crystal; symmetry; experiment; theory; result
trigonal Nb4CN3; P-3m1; -; PBEsol; "cell parameter a 2.984 Å; length of lattice vector c 10.94 Å; crystal density 8.379 g/cm^3; average nearest-neighbor distance 2.183 Å; minimum first-shell coordination distance d_min of Nb 2.178 Å; maximum first-shell Nb–neighbour separation r_max 2.235 Å"
rhombohedral Bi2Te2Se; R3m; Bi2Te2Se (R-3m): band gap 0.3 eV (n-type); LDA; calculated minimum direct energy gap 0.288 eV